{"compound": "clean tungsten (110) surface", "system": "reaction C2H3O2* + H2O → AcOH + OH* at a full inhibitor layer of acetic acid (bound by AcOH → C2H3O2* + ½ H2; 7.4 per nm²), surface cell area 1.48 nm², p = 10 Pa", "method": "transition-state theory on rev-vdW-DF2//r2SCAN+rVV10", "remark": "r2SCAN+rVV10 missed its lab check on layers' densities and losses; a higher saddle may lie on the way; an unconfirmed saddle; an upper limit", "Arrhenius activation energy of the reaction from the adsorbed state (250 °C) [eV]": 2.27, "log10 of the rate constant of the reaction from the adsorbed state in s⁻¹ (250 °C)": -10.6, "log10 of the reverse rate constant in s⁻¹ (250 °C)": 1.7, "log10 of the reaction probability per collision (250 °C)": -25.9}
{"compound": "amorphous Si3N4 with 4.3 NH2 and 4.3 NH per nm²", "system": "reaction [C7H5O2]* + HfCl4 → Cl* + [C7H5O2]HfCl3 at a full inhibitor layer of benzoic acid (bound by PhCOOH + NH2* → C7H5O2* + NH3; 4.3 per nm²), 1.16 nm² cell, gas at 10 Pa", "method": "transition-state theory on rev-vdW-DF2//r2SCAN+rVV10", "remark": "not checked against measurements; a higher saddle may lie on the way; its edge-sharing tetrahedra may be unusually reactive; one patch of a glass that a learned potential made; the slab has a lower form; with estimated vibrations", "Arrhenius activation energy of the reaction from the adsorbed state (250 °C) [eV]": 2.81, "log10 of the rate constant of the reaction from the adsorbed state in s⁻¹ (250 °C)": -16.3, "log10 of the reverse rate constant in s⁻¹ (250 °C)": -3.8, "log10 of the reaction probability per collision (250 °C)": -30.7}
{"compound": "amorphous SiO2 with 4.1 OH/nm²", "system": "reaction O-H* + GeH4 → O-GeH3* + H2, surface cell area 1.45 nm², p = 10 Pa", "method": "transition-state theory on rev-vdW-DF2//r2SCAN+rVV10", "remark": "this method missed its lab check on sticking probabilities; one patch of a glass that a learned potential made; the adsorbed and transition states count from slightly different forms of the surface; the slab has a lower form", "Arrhenius activation energy of the reaction from the adsorbed state (250 °C) [eV]": 1.53, "log10 of the rate constant of the reaction from the adsorbed state in s⁻¹ (250 °C)": -3.5}
{"compound": "clean molybdenum (110) surface", "system": "reaction AlMe2(OiPr) → C5H12AlO* + H* (by C-H scission; AlMe2(OiPr) = isopropoxodimethylaluminium), surface cell area 1.12 nm², p = 10 Pa", "method": "transition-state theory on rev-vdW-DF2//r2SCAN+rVV10", "remark": "this method missed its lab check on sticking probabilities; a lower path may exist; other bonds change too; with estimated vibrations", "Arrhenius activation energy of the reaction from the adsorbed state (250 °C) [eV]": 0.22, "log10 of the rate constant of the reaction from the adsorbed state in s⁻¹ (250 °C)": 10.6, "log10 of the reverse rate constant in s⁻¹ (250 °C)": 1.4, "log10 of the reaction probability per collision (250 °C)": 0.0}
{"compound": "amorphous HfO2 with 6.7 OH/nm²", "system": "reaction [C5HF6O2]* + HfCp(NMe2)3 → NMe2* + [C5HF6O2]Hf(C5H5)(NMe2)2* (HfCp(NMe2)3 = (cyclopentadienyl)tris(dimethylamido)hafnium) at a full inhibitor layer of hexafluoroacetylacetone (enol) (bound by Hhfac + OH* → C5HO2F6* + H2O; 2.5 per nm²), surface cell area 1.19 nm², p = 10 Pa", "method": "transition-state theory on optB88-vdW//r2SCAN+rVV10", "remark": "not checked against measurements; from a constrained structure, not a true saddle; one patch of a glass that a learned potential made; with estimated vibrations", "Arrhenius activation energy of the reaction from the adsorbed state (250 °C) [eV]": 4.24, "log10 of the rate constant of the reaction from the adsorbed state in s⁻¹ (250 °C)": -32.8, "log10 of the reaction probability per collision (250 °C)": -43.5}
{"compound": "clean ruthenium (0001) surface", "system": "reaction HfCl4 → HfCl3* + Cl* at a full inhibitor layer of pyridine (bound by pyridine → pyridine*; 2.5 per nm²), less one molecule per cell,, surface cell area 1.57 nm², p = 10 Pa", "method": "transition-state theory on rev-vdW-DF2//r2SCAN+rVV10", "remark": "not checked against measurements; an unconfirmed saddle; the inhibitors move aside, over an unknown barrier; with estimated vibrations", "Arrhenius activation energy of the reaction from the adsorbed state (250 °C) [eV]": 0.84, "log10 of the rate constant of the reaction from the adsorbed state in s⁻¹ (250 °C)": 5.0, "log10 of the reverse rate constant in s⁻¹ (250 °C)": 4.7, "log10 of the forward rate per site in s⁻¹, ignoring the reverse reaction (250 °C)": 4.1}
{"compound": "clean copper (111) surface", "system": "reaction MoCl5 → MoCl4* + Cl* at a full inhibitor layer of butylphosphonic acid (bound by BuPO3H2 → PC4H10O3* + ½ H2; 5.4 per nm²), surface cell area 1.48 nm², p = 10 Pa", "method": "transition-state theory on rev-vdW-DF2//r2SCAN+rVV10", "remark": "not checked against measurements; a higher saddle may lie on the way; a lower path may exist; from a constrained structure, not a true saddle; the adsorbed precursor is ionized, so this holds only at about one per cell; the inhibitors move aside, over an unknown barrier; the top may be a constrained point on the way into the layer; with estimated vibrations", "Arrhenius activation energy of the reaction from the adsorbed state (400 °C) [eV]": 3.37, "log10 of the rate constant of the reaction from the adsorbed state in s⁻¹ (400 °C)": -12.5, "log10 of the forward rate per site in s⁻¹, ignoring the reverse reaction (400 °C)": -20.7}
{"compound": "amorphous Al2O3 with 7.2 OH per nm²", "system": "reaction O-H* + WOCl4 → O-WOCl3* + HCl, 1.11 nm² cell, gas at 10 Pa", "method": "transition-state theory on optB88-vdW//r2SCAN+rVV10", "remark": "r2SCAN+rVV10 missed its lab check on sticking probabilities; a higher saddle may lie on the way; includes a surface proton's move; one patch of a glass that a learned potential made; other bonds change too; the slab has a lower form", "Arrhenius activation energy of the reaction from the adsorbed state (250 °C) [eV]": 0.26, "log10 of the rate constant of the reaction from the adsorbed state in s⁻¹ (250 °C)": 10.8}
{"compound": "O-terminated TiN(111) with 1 ML O on the sites of the next N layer and H on 1/3 of the O atoms", "system": "reaction O-H* + Si(nPr)(OMe)3 → O-Si(nPr)(OMe)2* + MeOH (Si(nPr)(OMe)3 = trimethoxy(propyl)silane), surface cell area 0.93 nm², p = 10 Pa", "method": "transition-state theory on optB88-vdW//r2SCAN+rVV10", "remark": "r2SCAN+rVV10 missed its lab check on sticking probabilities; includes a surface proton's move", "Arrhenius activation energy of the reaction from the adsorbed state (250 °C) [eV]": 0.94, "log10 of the rate constant of the reaction from the adsorbed state in s⁻¹ (250 °C)": 0.4}